First-principles data

| Crystal | Symmetry | System | Theory | Remark | Result |
|---|---|---|---|---|---|
| orthorhombic perovskite O₃SrTc | Pnma | at 300 K | r2SCAN meta-GGA | - | median free path (heat carriers) 12 nm; median speed (heat carriers) 3.3 km/s; median lifetime (heat carriers) 4.5 ps |
| Ge₃LaTi | P6₃/mmc | - | r2SCAN with spin–orbit coupling | The undoped crystal's own electrons and holes change the coefficient by 10 μV/K or more up to 10²¹ per cm³ at 300 K, up to 10²¹ at 600 K and up to 10²¹ at 900 K, and the second set's often at heavier doping and lower temperature too. Those values, of which some even have their sign reversed, hang on the overlap, and on giving electrons and holes the same relaxation time. HSE06 gives these bands no gap | undoped conductivity over relaxation time (300 K) 140 ×10¹⁸ per Ω m s; undoped conductivity over relaxation time (600 K) 150 ×10¹⁸ per Ω m s; undoped conductivity over relaxation time (900 K) 150 ×10¹⁸ per Ω m s |